Within r²SCAN, K3Lu(BO3)2 (Pnnm) is found to have an absolute value of eQV_zz/h at the boron nucleus of 2.55 MHz and a B NQR frequency ν_NQR (highest line) of 1.28 MHz.